DFT results

* Ni3O4 (space group C2/m): r2SCAN+U maximum local magnetic moment 1.39 Bohr magnetons, magnetisation μ0M 0.68 T, spin polarization ratio at the Fermi energy (absolute value) 100 %, magnetic energy difference ΔE = E_other − EFM (lowest-energy other order) 23.4 meV per magnetic atom
* V2MnNiO6 (space group P1): r2SCAN+U maximum local magnetic moment 4.04 Bohr magnetons, magnetisation μ0M 0.00 T, magnetic energy difference ΔE = E_other − EFM (lowest-energy other order) -12 meV per magnetic atom
* Rb2KFeF6 (space group Fm-3m): PBE0 maximum local magnetic moment 4.12 Bohr magnetons, magnetisation μ0M 0.00 T, magnetic energy difference ΔE = E_other − EFM (lowest-energy other order) 0.0 meV per magnetic atom
* cubic perovskite MnRbF3: r2SCAN meta-GGA maximum local magnetic moment 4.22 Bohr magnetons, magnetisation μ0M 0.00 T, magnetic energy difference ΔE = E_other − EFM (lowest-energy other order) -46 meV per magnetic atom
* TiGa2Fe2N5 (space group P1): r2SCAN meta-GGA maximum local magnetic moment 3.36 Bohr magnetons, magnetisation μ0M 0.00 T, magnetic energy difference ΔE = E_other − EFM (lowest-energy other order) -181 meV per magnetic atom
* NiHgF5 (space group Immm): r2SCAN+U maximum local magnetic moment 1.14 Bohr magnetons, magnetisation μ0M 0.12 T, spin polarization ratio at the Fermi energy (absolute value) 100 %, magnetic energy difference ΔE = E_other − EFM (lowest-energy other order) 5.4 meV per magnetic atom
* TcBi2O5 (space group C2/m): r2SCAN meta-GGA maximum local magnetic moment 1.20 Bohr magnetons, magnetisation μ0M 0.00 T, magnetic energy difference ΔE = E_other − EFM (lowest-energy other order) -199 meV per magnetic atom
* Cu3CaCsF12 (space group R-3m): r2SCAN meta-GGA maximum local magnetic moment 1.18 Bohr magnetons, magnetisation μ0M 0.00 T, magnetic energy difference ΔE = E_other − EFM (lowest-energy other order) -106 meV per magnetic atom